Computed values

Crystal & Symmetry & System & Functional & Remark & Result \\
\hline
Ti at the Cu/TiN coincidence interface (Cu(111) ∥ TiN(111), Ti-terminated) & - & one impurity atom per 0.66 nm², near-coincidence match of 4:3 surface cells, in-plane rotation 30°, misfit accommodated by straining TiN -2.4% and -2.4% & DFT-PBEsol & not checked against measurements; an idealized interface, with no sites tried inside the TiN & segregation energy from a substitutional site in bulk Cu (negative if bound) (most stable site) -0.13 eV \\
YAl3N4 & Cm & interstitial W, an ordered alloy & DFT-HSE06 & this charge state isn't settled & distance from the W atom to its nearest neighbour, N (charge +4) 1.85 Å; distance from the W atom to its nearest neighbour, N (charge 0) 1.82 Å; distance from the W atom to its nearest neighbour, N (charge -1) 1.85 Å \\
gaseous Ru(C2H4)(CO)3 & - & name: tricarbonyl(ethylene)ruthenium & ωB97M-V//ωB97X-D3(BJ) & not checked against measurements; far from the other functionals & adiabatic ionization energy 6.96 eV \\
CH$_2$NH$_2$(ads) → CH$_2$NH(ads) + H(ads) on Al-terminated θ-phase CuAl$_2$(001) & - & - & rev-vdW-DF2 & - & N-H distance in the transition state (breaking bond) 1.53 Å; magnitude of the transition state's imaginary frequency (rigid slab) 1041 cm-1; net Bader charge on the adsorbate in the transition state -1.63 e; zero-point correction to the forward barrier -0.22 eV \\
amorphous InGaZnO4 of low density (5.24 g/cm³) & - & O atom (bonded to 1 In, 1 Ga and 1 Zn; 2.77 Å from the defect) at interstitial H (charge -1; as a hydroxyl; nearest metals Zn at 2.4 Å, In at 2.6 Å, In at 3.0 Å, Ga at 3.2 Å and Ga at 3.2 Å) & DFT-r2SCAN & not checked against measurements; a learned potential made the glass; metals trap two of the electrons, and in HSE06 such forms are almost never as stable as charge +1; includes a lasting rearrangement of the glass; without the cell's charged background, about 0.2 eV higher per unit of positive charge; with the core hole its sign may differ & initial-state O 1s binding-energy shift (relative to its element's mean in the defect-free film) 0.15 eV; initial-state O 1s binding-energy shift (relative to the same atom without the defect) 0.19 eV \\
alpha-quartz SiO$_2$ & P3$_2$21 & P–F defect pair (PSi–FO), charge 0, C1 symmetry, local vibrational mode: the 3rd highest of 3, mostly of atoms other than the defect's P and F, in a phonon gap & DFT-r2SCAN & - & share of the mode's kinetic energy (on an O 1.64 Å from the defect's P) 0.39; share of the mode's kinetic energy (on an O 1.63 Å from the defect's P) 0.24; share of the mode's kinetic energy (on a nearby Si, the higher in share of 2 such) 0.17; share of the mode's kinetic energy (on a nearby Si, the lower in share of 2 such) 0.11 \\
conversion of [Cu(H$_2$O)$_4$]⁺ plus CH$_4$N$_2$O to [Cu(CH$_4$N$_2$O)(H$_2$O)$_2$]⁺ plus 2 H$_2$O in aqueous medium & - & ligand, in any protonation state: urea & r²SCAN-D4/SMD//B3LYP-D4 with no outer waters & the same calculation in ωB97M-V/SMD missed its lab check; the method's mean absolute error on like measurements is 8.8 log units & log10 of the binding constant at 25 °C 2.5 \\
one F-for-Si substitution 4.5 Å deep in CoSi$_2$(111) with Si termination & - & relaxed F position: off-site & BEEF-vdW on rescaled rev-vdW-DF2 geometries & the same calculation in rev-vdW-DF2 missed its lab check on pure metals; the thin clean slab is slightly more stable with its upper planes slid & substitution energy (F taken from gaseous HF minus ½ H2, Si returned to solid Si) 2.69 eV; segregation energy (from the like site 6.1 Å deep, negative if this site is favored) -0.09 eV \\